Simulation summary

bare (110) face of tungsten, (cyclopentadienyl)tris(dimethylamido)hafnium adsorbed on a full inhibitor layer of benzenethiol (bound by PhSH → C6H5S* + ½ H2; 2.0 per nm²), less one molecule per cell,, 1.48 nm² cell, gas at 10 Pa
functional: transition-state theory on optB88-vdW//r2SCAN+rVV10
remark: not checked against measurements; with estimated vibrations
log10 of the equilibrium fractional coverage by the intact molecule, ignoring reactions (250 °C): -0.6

α-cristobalite SiO2(101) surface with 4.9 Si-H groups per nm², RuO4 adsorbed, 1.63 nm² cell, gas at 10 Pa
functional: transition-state theory on ωB97M-V//r2SCAN+rVV10
remark: not checked against measurements; a lower, reacted state exists
log10 of the equilibrium fractional coverage by the intact molecule, ignoring reactions (250 °C): -8.7

amorphous HfO2 with 6.7 OH per nm², tetrakis(dimethylamido)hafnium adsorbed on a full inhibitor layer of (dimethylamino)dimethyl(3,3,3-trifluoropropyl)silane (bound by SiMe2(C2H4CF3)(NMe2) + H* → SiC5H10F3* + C2H7N; 1.7 per nm²), less one molecule per cell,, 1.19 nm² cell, gas at 10 Pa
functional: transition-state theory on optB88-vdW//r2SCAN+rVV10
remark: not checked against measurements; one patch of a glass that a learned potential made; with estimated vibrations
log10 of the equilibrium fractional coverage by the intact molecule, ignoring reactions (250 °C): -1.0

bare Ru(0001), bis(cyclopentadienyl)cobalt adsorbed on a full inhibitor layer of butanethiol (bound by BuSH → C4H9S* + ½ H2; 5.7 per nm²), less one molecule per cell,, 1.57 nm² cell, gas at 10 Pa
functional: transition-state theory on r2SCAN+rVV10
remark: not checked against measurements; with estimated vibrations
log10 of the equilibrium fractional coverage by the intact molecule, ignoring reactions (250 °C): -8.2

bare TiN(100), MoCl5 adsorbed on a full inhibitor layer of phenol (bound by phenol → C6H5O* + ½ H2; 5.6 per nm²), less one molecule per cell,, 1.78 nm² cell, gas at 10 Pa
functional: transition-state theory on rev-vdW-DF2//r2SCAN+rVV10
remark: not checked against measurements; each molecule is taken to wait as the bound ion; its electronic state is in doubt; the adsorbed precursor has a lower state, perhaps behind a barrier; the adsorbed precursor is ionized, so this holds only at about one per cell; with estimated vibrations
log10 of the equilibrium fractional coverage by the intact molecule, ignoring reactions (400 °C): -1.5

bare Cu(111), (1-ethyl-1,4-cyclohexadiene)(ethylbenzene)ruthenium adsorbed on a full inhibitor layer of 3-hexyne (bound by hexyne → C6H9* + ½ H2; 2.7 per nm²), 1.48 nm² cell, gas at 10 Pa
functional: transition-state theory on rev-vdW-DF2//r2SCAN+rVV10
remark: not checked against measurements; with estimated vibrations
log10 of the equilibrium fractional coverage by the intact molecule, ignoring reactions (250 °C): -10.2